Computed values

PBEsol predicts that the band of the rock of CH3 bonded to C (mixed with the C-C stretch of CH3 bonded to C; the 2nd highest in wavenumber of 3 such; 3 modes per cell) at the reacting site after the step N-H* + Hf(NEtMe)4 → N-Hf(NEtMe)3* + HNEtMe on α-cristobalite SiO2(101) with 4.9 NH2 per nm² (1.6 nm² cell) (remark: such values missed their lab check in r2SCAN+rVV10; one of several forms of this termination; the product may have lower forms) has a harmonic wavenumber (intensity-weighted mean) of 1043 cm-1.